Calculated properties

| Crystal | Symmetry | System | Method | Cell volume per atom [A^3/atom] |
|---|---|---|---|---|
| WAg | No. 221 | at 6 GPa | MACE-MPA-0 (machine-learned potential) | 16.2 |
| La2YBiTe2 | No. 44 | - | HSE12 | 33.0 |
| Ge3Si4C3 | No. 8 | +1.5% biaxial strain in the (100) plane | r²SCAN | 14.6 |
| Cr2FePtNi2 | No. 99 | - | MACE-MPA-0 (machine-learned potential) | 12.4 |
| Sc2CuAgO4 | No. 187 | - | MACE-MPA-0 (machine-learned potential) | 13.7 |
| ordered PbSe0.5S0.5 | No. 123 | -1.5% biaxial strain in the (001) plane | MACE-MPA-0 (machine-learned potential) | 28.1 |
| ZrVSb | No. 139 | - | r²SCAN | 19.5 |
| Fe3Si2 | No. 166 | - | PBEsol | 12.1 |